Computed values

| Formula | Symmetry | System | Theory | Calculated lowest direct bandgap [eV] | experiment |
|---|---|---|---|---|---|
| Ca2AgCuP2 | P-6m2, No. 187 | - | DFT-r2SCAN | 0.809 | - |
| GaSe (gallium monoselenide) | R-3m, No. 166 | on the lattice of GaS | TASK | 2.986 | unstrained GaSe (mixed γ-ε): smallest direct gap 2.13 eV (single crystal, 1.5 K, at zone centre, mixed γ-ε stacking, exciton series fit) |